Simulation summary

Crystal, Space group, Method, Direct-transition absorption onset at α = 1 × 10⁴ cm⁻¹ [eV], Theoretical absorption onset relative to the band gap [eV], Direct-transition absorption onset at α = 10 × 10⁴ cm⁻¹ [eV], α_direct at λ = 589 nm [per μm], Photovoltaic efficiency limit of a 0.5 μm film from direct optical transitions [%]
InCrO3, Pnma, r2SCAN+U shifted to the HSE06 gap, 3.90, 0.83, 4.48, 0.00, 0.2
ferric molybdate (Fe₂Mo₃O₁₂), P1̄, r2SCAN+U shifted to the HSE06 gap, 3.72, 0.09, 3.99, 0.00, 0.5
copper ferrite (CuFe₂O₄), P4₁22, r2SCAN+U shifted to the HSE06 gap, 3.46, 0.51, 4.50, 0.00, 1.3
C₃H₁₄F₂N₂O₁₃S₂U₂, P2₁, r2SCAN+rVV10 shifted to the HSE06 gap, 4.44, 0.02, 4.59, 0.00, 0.0